formula, space group, case, method, remark, axial ⁹¹Zr hyperfine coupling b (A∥ = a + 2b) [MHz]
monoclinic zirconium oxide, P2_1/c, "fluorine-hydrogen pair (F_i–H_i), charge -1, spin 1/2, about C1 symmetry, nucleus: Zr with 7 O at 2.11 to 2.30 Å and 1 H at 2.43 Å, with the most spin", DFT-HSE06, "hardly checked against measurements for such a metal; this charge is never the stable one; the orbital term is left out, and may be large; the isotropic part lacks core polarization", -10.6